First-principles data

* gas-phase reaction BiEt2 → BiEt + Et: r²SCAN-D4//PBE0-D3(BJ) (remark: not checked against measurements) bond dissociation enthalpy, ΔH_298 135.1 kJ mol⁻¹
* gas-phase reaction SiFCl3 → SiCl3 + F: CCSD(T)//PBE0-D3(BJ) bond dissociation enthalpy, ΔH_298 645.4 kJ mol⁻¹
* gas-phase reaction Fe(CO)4(PH3) → Fe(CO)3(PH3) + CO: CCSD(T)//PBE0-D3(BJ) (remark: a ground state's spin is unsure; the program warned about an electronic state; a large T1 diagnostic) bond dissociation enthalpy, ΔH_298 175.7 kJ mol⁻¹
* gas-phase reaction NbCl3 → NbCl2 + Cl: ωB97M(2)//PBE0-D3(BJ) (remark: not checked against measurements) bond dissociation enthalpy, ΔH_298 414.3 kJ mol⁻¹
* gas-phase reaction NiI → Ni + I: PBE0-D3(BJ) (remark: spin-orbit coupling is treated only roughly; a ground state's spin is unsure) bond dissociation enthalpy, ΔH_298 271.6 kJ mol⁻¹, entropy change of the reaction at 298 K and 1 bar 96 J/(mol K)
* gas-phase reaction SiCl3(dmae) → SiCl3 + dmae, dmae: 2-dimethylaminoethoxo: PBE0-D3(BJ) (remark: not checked against measurements) bond dissociation enthalpy, ΔH_298 454.1 kJ mol⁻¹, entropy change of the reaction at 298 K and 1 bar 203 J/(mol K)
* the gas-phase reaction BCl2(dmae) → BCl2 + dmae, dmae: 2-dimethylaminoethoxo: ωB97M-V//PBE0-D3(BJ) (remark: not checked against measurements) bond dissociation enthalpy, ΔH_298 628.4 kJ mol⁻¹, Gibbs free energy change of the reaction at 298 K and 1 bar 563 kJ mol⁻¹, Gibbs free energy change of the reaction at 500 K and 1 bar 518 kJ mol⁻¹, Gibbs free energy change of the reaction at 700 K and 1 bar 474 kJ mol⁻¹
* gas-phase reaction Mg(SiH3)2 → Mg(SiH3) + SiH3: r²SCAN-D4//PBE0-D3(BJ) (remark: not checked against measurements) bond dissociation enthalpy, ΔH_298 224.7 kJ mol⁻¹
* gas-phase reaction SnCl4(C2H4) → SnCl4 + C2H4: ωB97M(2)//PBE0-D3(BJ) (remark: not checked against measurements; a ligand is only loosely held) bond dissociation enthalpy, ΔH_298 8.0 kJ mol⁻¹
* gas-phase reaction PCl2(NEtMe) → PCl2 + NEtMe: r²SCAN-D4//PBE0-D3(BJ) (remark: not checked against measurements) bond dissociation enthalpy, ΔH_298 272.2 kJ mol⁻¹
* gas-phase reaction AlMe2(OPh) → AlMe2 + OPh: PBE0-D3(BJ) (remark: not checked against measurements) bond dissociation enthalpy, ΔH_298 404.7 kJ mol⁻¹, entropy change of the reaction at 298 K and 1 bar 167 J/(mol K)
* gas-phase reaction BMe2(OH) → BMe(OH) + Me: ωB97M-V//PBE0-D3(BJ) (remark: not checked against measurements) bond dissociation enthalpy, ΔH_298 438.6 kJ mol⁻¹, Gibbs free energy change of the reaction at 298 K and 1 bar 391 kJ mol⁻¹, Gibbs free energy change of the reaction at 500 K and 1 bar 358 kJ mol⁻¹, Gibbs free energy change of the reaction at 700 K and 1 bar 325 kJ mol⁻¹
* gas-phase reaction W(vinyl)Cl5 → WCl5 + vinyl: CCSD(T)//PBE0-D3(BJ) (remark: not checked against measurements; spin-orbit coupling is treated only roughly) bond dissociation enthalpy, ΔH_298 133.1 kJ mol⁻¹
* the gas-phase reaction AlCl(OH)2 → Al(OH)2 + Cl: CCSD(T)//PBE0-D3(BJ) (remark: not checked against measurements) bond dissociation enthalpy, ΔH_298 493.7 kJ mol⁻¹
* gas-phase reaction Pt(CO)3(py) → Pt(CO)2(py) + CO, py: pyridine: ωB97M-V//PBE0-D3(BJ) (remark: not checked against measurements) bond dissociation enthalpy, ΔH_298 55.7 kJ mol⁻¹, Gibbs free energy change of the reaction at 298 K and 1 bar 13 kJ mol⁻¹, Gibbs free energy change of the reaction at 500 K and 1 bar -18 kJ mol⁻¹, Gibbs free energy change of the reaction at 700 K and 1 bar -49 kJ mol⁻¹
* gas-phase reaction Sn(NMe2)3 → Sn(NMe2)2 + NMe2: PBE0-D3(BJ) (remark: not checked against measurements) bond dissociation enthalpy, ΔH_298 82.8 kJ mol⁻¹, entropy change of the reaction at 298 K and 1 bar 179 J/(mol K)
* gas-phase reaction LaCp3(PMe3) → LaCp3 + PMe3: r²SCAN-D4//PBE0-D3(BJ) (remark: not checked against measurements) bond dissociation enthalpy, ΔH_298 85.0 kJ mol⁻¹
* gas-phase reaction Zr(NEtMe)(OMe)3 → Zr(OMe)3 + NEtMe: ωB97M(2)//PBE0-D3(BJ) (remark: not checked against measurements) bond dissociation enthalpy, ΔH_298 356.6 kJ mol⁻¹
* gas-phase reaction MoCl5I → MoCl5 + I: ωB97M-V//PBE0-D3(BJ) (remark: unsure, as CCSD(T) disagrees) bond dissociation enthalpy, ΔH_298 -56.1 kJ mol⁻¹, Gibbs free energy change of the reaction at 298 K and 1 bar -97 kJ mol⁻¹, Gibbs free energy change of the reaction at 500 K and 1 bar -125 kJ mol⁻¹, Gibbs free energy change of the reaction at 700 K and 1 bar -154 kJ mol⁻¹
* gas-phase reaction Cu(dmp) → Cu + dmp, dmp: 3-dimethylaminopropyl: PBE0-D3(BJ) (remark: not checked against measurements) bond dissociation enthalpy, ΔH_298 228.7 kJ mol⁻¹, entropy change of the reaction at 298 K and 1 bar 147 J/(mol K)
* gas-phase reaction Nb(NtBu)(NH2)3 → Nb(NtBu)(NH2)2 + NH2: r²SCAN-D4//PBE0-D3(BJ) (remark: not checked against measurements) bond dissociation enthalpy, ΔH_298 380.2 kJ mol⁻¹
* gas-phase reaction W(CO)5(CNMe) → W(CO)4(CNMe) + CO, CNMe: methyl isocyanide: ωB97M-V//PBE0-D3(BJ) (remark: this method missed its lab check) bond dissociation enthalpy, ΔH_298 182.4 kJ mol⁻¹, Gibbs free energy change of the reaction at 298 K and 1 bar 128 kJ mol⁻¹, Gibbs free energy change of the reaction at 500 K and 1 bar 90 kJ mol⁻¹, Gibbs free energy change of the reaction at 700 K and 1 bar 53 kJ mol⁻¹
* gas-phase reaction Zr(NH2)(OMe)3 → Zr(NH2)(OMe)2 + OMe: r²SCAN-D4//PBE0-D3(BJ) (remark: not checked against measurements) bond dissociation enthalpy, ΔH_298 442.3 kJ mol⁻¹
* gas-phase reaction AlMe2(dmae) → AlMe2 + dmae, dmae: 2-dimethylaminoethoxo: ωB97M(2)//PBE0-D3(BJ) (remark: not checked against measurements) bond dissociation enthalpy, ΔH_298 580.5 kJ mol⁻¹
* gas-phase reaction YEtCl2 → YCl2 + Et: r²SCAN-D4//PBE0-D3(BJ) (remark: not checked against measurements) bond dissociation enthalpy, ΔH_298 256.1 kJ mol⁻¹
* gas-phase reaction GeH3(SH) → GeH3 + SH: r²SCAN-D4//PBE0-D3(BJ) (remark: not checked against measurements) bond dissociation enthalpy, ΔH_298 314.1 kJ mol⁻¹
* gas-phase reaction Co(tfac)3 → Co(tfac)2 + tfac, tfac: trifluoroacetylacetonato: ωB97M(2)//PBE0-D3(BJ) (remark: not checked against measurements; the functionals disagree widely) bond dissociation enthalpy, ΔH_298 265.4 kJ mol⁻¹
* gas-phase reaction RhCp(cod) → Rh(cod) + Cp, cod: 1,5-cyclooctadiene: ωB97M-V//PBE0-D3(BJ) (remark: not checked against measurements; unsure, as CCSD(T) disagrees) bond dissociation enthalpy, ΔH_298 388.5 kJ mol⁻¹, Gibbs free energy change of the reaction at 298 K and 1 bar 327 kJ mol⁻¹, Gibbs free energy change of the reaction at 500 K and 1 bar 284 kJ mol⁻¹, Gibbs free energy change of the reaction at 700 K and 1 bar 242 kJ mol⁻¹
* gas-phase reaction PH2(NiPr2) → PH2 + NiPr2: ωB97M-V//PBE0-D3(BJ) (remark: not checked against measurements) bond dissociation enthalpy, ΔH_298 272.9 kJ mol⁻¹, Gibbs free energy change of the reaction at 298 K and 1 bar 220 kJ mol⁻¹, Gibbs free energy change of the reaction at 500 K and 1 bar 183 kJ mol⁻¹, Gibbs free energy change of the reaction at 700 K and 1 bar 147 kJ mol⁻¹
* gas-phase reaction XeF2 → XeF + F: ωB97M(2)//PBE0-D3(BJ) (remark: not checked against measurements) bond dissociation enthalpy, ΔH_298 238.4 kJ mol⁻¹
* the gas-phase reaction Rh(acac)(C2H4)2 → Rh(acac)(C2H4) + C2H4, acac: acetylacetonato: ωB97M(2)//PBE0-D3(BJ) (remark: not checked against measurements) bond dissociation enthalpy, ΔH_298 188.3 kJ mol⁻¹
* gas-phase reaction BMe2(NEtMe) → BMe(NEtMe) + Me: r²SCAN-D4//PBE0-D3(BJ) (remark: not checked against measurements) bond dissociation enthalpy, ΔH_298 391.0 kJ mol⁻¹